Computed values

## LaAu2Li2 (I4/mmm), -1.6% biaxial strain in the (001) plane
TM results
volume: 20.3 Å^3/atom

## ordered chalcopyrite ZnSnP₂, +3% biaxial strain in the (110) plane
SG4 results
volume: 23.1 Å^3/atom

## ScMnRuGe₂ (#119)
MACE-MPA-0 (machine-learned potential) results
volume: 16.6 Å^3/atom

## CsRbRhCl₄Br₂ (#119)
PBEsol results
volume: 28.6 Å^3/atom